When PdAu2Zn2 (R-3m) is calculated with MACE-MPA-0 (machine-learned potential) (remark: without LO-TO splitting), the highest-frequency Γ mode without LO–TO splitting is 155 1/cm.
We ran r²SCAN on PtZnC4N4 (P42/mcm) (remark: without LO-TO splitting) and found that its highest-frequency Γ mode without LO–TO splitting is 2292 1/cm.